| formula | space group | method | computed min. direct gap [eV] |
|---|---|---|---|
| LuScTa₂O₈ | #8 | DFT-HSE06 | 5.335 |